interstitial O in non-crystalline InGaZnO4, Fermi level at the conduction band minimum, against ½O2; hybrid DFT (HSE06) (remark: a learned potential made the glass; not checked against measurements, and a related check on crystals missed); standard deviation over sites of the formation energy (charge 0): 0.20 eV; standard deviation over sites of the formation energy (charge -2): 0.31 eV